[revTPSS] Y2NbVSe8 [I-4] (remark: doubtful: the cell and its end members may not have kept one structure): mixing enthalpy with respect to I41/a YVSe4 and I41/a YNbSe4 = 2.843 meV/atom